DFT results

Formula & Symmetry & Method & Result \\
\hline
K2MnV4O12 & P21/c & DFT-HSE06 & calculated least direct gap 2.58 eV \\
Ca5Sn3F & I4/mcm & DFT-r2SCAN & log moment slope with log volume 1.49; hydrostatic bulk modulus 41.6 GPa \\
Hf3WFe8 & R3m & DFT-r2SCAN & volume 14 Å³/atom \\
Tl3Ca2PaS6 & C2/m & r²SCAN+rVV10 & energy above hull 0.0 meV/atom; cohesive energy 4.63 eV/atom; density 5.89 g/cm³; formation energy with spin-orbit coupling -1.535 eV/atom \\
Ba4Nb2WO12 & R3m & DFT-r2SCAN & shear modulus 61.8 GPa; Young's modulus 158 GPa; Poisson ratio 0.28; density 6.78 g/cm³; hydrostatic bulk modulus 117 GPa; universal anisotropy index 0.49 \\
Li2SrHfCl8 & P-1 & r²SCAN+rVV10 & electron density of states mass 3.3 m_e; effective density of conduction states at 300 K 1.5e+20 per cm³; distance to the next conduction band 0.20 eV; hole mass 3.5 m_e; hole density of states mass 4.0 m_e; effective density of valence states at 300 K 2e+20 per cm³ \\
In2HfF6 & C2/m & r²SCAN+rVV10 shifted to the HSE06 gap & refractive index at long wavelengths 1.87; electronic permittivity 3.51; refractive index at 589 nm 1.97; birefringence at long wavelengths 0.306; birefringence at 589 nm 0.444; Abbe number 10 \\
BiV3O9 & C222_1 & DFT-r2SCAN & electron density of states mass 10 m_e; effective density of conduction states at 300 K 8.5e+20 per cm³; distance to the next conduction band 0.00 eV; hole mass 3.3 m_e; hole density of states mass 6.3 m_e; effective density of valence states at 300 K 4e+20 per cm³ \\
HoIr2Si2 & P4/nmm & DFT-r2SCAN & energy of formation -1.2 eV/atom \\
HfRuTe & F-43m & DFT-r2SCAN & nearest neighbours (Hf–Ru) 2.71 Å; nearest neighbours (Ru–Te) 2.71 Å \\
C16H20O & P2_1 & r²SCAN+rVV10 & elastic constant (C46) 1.3 GPa \\
Ba6O3NF2 & C2/m & DFT-r2SCAN & nearest neighbours (Ba–O) 2.68 Å; nearest neighbours (Ba–N) 2.75 Å; nearest neighbours (Ba–F) 2.85 Å \\
Sn3B3O7F & Pna2_1 & r²SCAN shifted to the HSE06 gap & onset of direct absorption at 1 per μm 4.20 eV; calculated onset above band gap 0.15 eV; onset of direct absorption at 10 per μm 4.47 eV; direct absorption at 589 nm 0.00 per μm; efficiency of an ideal solar cell 0.5 μm thick by direct absorption 0.0 % \\
LaY3Al2 & Pmc2_1 & DFT-r2SCAN & interband ε2 (0.5 eV) 53; interband ε2 (0.75 eV) 51; interband ε2 (1 eV) 38; interband ε2 (1.25 eV) 33; interband ε2 (1.5 eV) 26; interband ε2 (2 eV) 18 \\
CoSnSb & Pmn2_1 & DFT-r2SCAN & energy of formation 0.0 eV/atom \\
KTcF6 & P312 & DFT-r2SCAN & site moments (Tc) 1.10 μB; site moments (F) 0.05 μB \\
C16H12FeO2Se & P-1 & r²SCAN+rVV10 & electrons per atom (filled shells, O 2p) 4.4; band centre from the valence band top (filled shells, O 2p) -7.19 eV; electrons per atom (filled shells, Se 4p) 4.1; band centre from the valence band top (filled shells, Se 4p) -2.93 eV \\
Ca2Rh3Si & R-3m & DFT-r2SCAN & field gradient Vzz (Si) -3.42 ×10²¹ V/m²; field gradient's asymmetry (Si) 0.00 \\
Mn2Ir6B & Fm-3m & DFT-r2SCAN & plasma frequency 3.96 eV; rms Fermi velocity 3.46 ×10⁵ m/s; resistivity times mean free path 12.1 ×10⁻¹⁶ Ω m² \\
CaAuSb & P6_3mc & DFT-r2SCAN & interband ε2 (0.5 eV) 6.4; interband ε2 (0.75 eV) 5.8; interband ε2 (1 eV) 6.2; interband ε2 (1.25 eV) 6.5; interband ε2 (1.5 eV) 6.4; interband ε2 (2 eV) 30 \\
SrAgZn & Imm2 & DFT-r2SCAN & electrons per atom (filled shells, Ag 4d) 9.9; band centre from the Fermi level (filled shells, Ag 4d) -5.06 eV; electrons per atom (filled shells, Zn 3d) 10; band centre from the Fermi level (filled shells, Zn 3d) -7.42 eV \\
La4GaBiO & Cmcm & r²SCAN+rVV10 & volume 29 Å³/atom \\
BaPtSi2 & Pmmn & DFT-r2SCAN & states at Fermi level with spin-orbit coupling 0.35 per eV per atom \\
SrZn2P2 & I4/mmm & DFT-r2SCAN & volume 20 Å³/atom \\
AuTeBr & P2_1/c & r²SCAN+rVV10 & energy above hull 0.0 meV/atom; cohesive energy 2.84 eV/atom; density 7.76 g/cm³; formation energy with spin-orbit coupling -0.234 eV/atom \\
Sc2ZnP & Amm2 & DFT-r2SCAN & energy of formation -1.0 eV/atom \\
BaIr5Si3 & Cmcm & DFT-r2SCAN & field gradient Vzz (Ba) -3.17 ×10²¹ V/m²; field gradient's asymmetry (Ba) 0.86; quadrupole coupling size (Ba) 18.1 MHz; highest NQR line (Ba) 10.1 MHz \\
AgZnIrF6 & P-31c & DFT-r2SCAN & electron density of states mass 0.53 m_e; effective density of conduction states at 300 K 9.6e+18 per cm³; distance to the next conduction band 0.91 eV; hole mass 6.7 m_e; hole density of states mass 10 m_e; effective density of valence states at 300 K 8.1e+20 per cm³ \\
barium hexathiohypodiphosphate & P2_1/c & r²SCAN+rVV10 & mean Bader basin volume (Ba) 26.6 Å³; mean Bader basin volume (P) 10.7 Å³; mean Bader basin volume (S) 30.1 Å³ \\
La2Pd8B & Amm2 & DFT-r2SCAN & mean Bader basin volume (La) 20.4 Å³; mean Bader basin volume (Pd) 18.3 Å³; mean Bader basin volume (B) 8.5 Å³ \\
Zr3TiO & Pm-3m & DFT-r2SCAN & unscreened plasma energy of free electrons 4.29 eV; lowest plasmon 9.01 eV; plasmonic quality −ε1/ε2 at 633 nm 0.02; sunlight absorbed by an opaque piece 41 %; daylight through a 10 nm film 17 %; mean interband ε2 from 800 to 2500 nm 32 \\
K2La4Cu4S9 & C2/m & DFT-r2SCAN & energy above hull 26 meV/atom; cohesive energy 4.80 eV/atom; density 4.28 g/cm³ \\